| Formula | Symmetry | Method | Remark | Mixing enthalpy with respect to P312 InCdBiCl6 and P312 InCdBiBr6 [meV per atom] |
|---|---|---|---|---|
| BiCdInBr5Cl | P1, #1 | rev-vdW-DF2 | doubtful: it includes the strain energy of another functional's geometry | 0.210 |